Simulation summary

Crystal  System  Functional  Shortest non-bonded adsorbate O to surface Mg distance [Å]
EtOH adsorbed on fluorinated MgO(111), with 13.1 bridging F per nm²  coverage 1.09 per nm², intact  r2SCAN+rVV10  3.28